First-principles data

Q: What does r2SCAN meta-GGA give for Sc2ZrRu3 [P-3m1]?
A: The volume is 17 Å³/atom.

Q: What does r²SCAN+rVV10 give for Tl3Sc2USe6 [C2/m]?
A: The volume is 27 Å³/atom.

Q: What does r2SCAN meta-GGA give for PdCu8 [I4/mmm]?
A: The volume is 12 Å³/atom.

Q: What does r2SCAN meta-GGA give for Ti3FeIr2GaAl2 [Amm2]?
A: The volume is 15 Å³/atom.

Q: What does r²SCAN+rVV10 give for KNa2PuI6 [R3]?
A: The volume is 41 Å³/atom.

Task: estimate the r2SCAN meta-GGA result for Sc2Mg2Co [I4/mmm].
Answer: volume 20 Å³/atom

Q: What does r2SCAN meta-GGA give for Sc4Rh2Pt3 [C2/m]?
A: The volume is 17 Å³/atom.

Q: What does r2SCAN meta-GGA give for La6CoCu2 [P21/c]?
A: The volume is 30 Å³/atom.

Task: estimate the r²SCAN+rVV10 result for InSI [Pmmn].
Answer: volume 31 Å³/atom

Task: estimate the r2SCAN meta-GGA result for RhCu6Zn [P-6m2].
Answer: volume 12 Å³/atom

Q: What does r²SCAN+rVV10 give for C9H15F6N3O3PRe [P21]?
A: The volume is 10 Å³/atom.

Task: estimate the r2SCAN meta-GGA result for Li5IrO5 [C2/m].
Answer: volume 9 Å³/atom

Q: What does r2SCAN meta-GGA give for Ba5Ag2Ga [I4/mcm]?
A: The volume is 40 Å³/atom.

Q: What does r2SCAN meta-GGA give for Nb2NiSe4 [C2/m]?
A: The volume is 19 Å³/atom.

Q: What does r2SCAN meta-GGA give for V13Al3 [Amm2]?
A: The volume is 14 Å³/atom.

Task: estimate the r²SCAN+rVV10 result for CsHgTaCl6 [P312].
Answer: volume 36 Å³/atom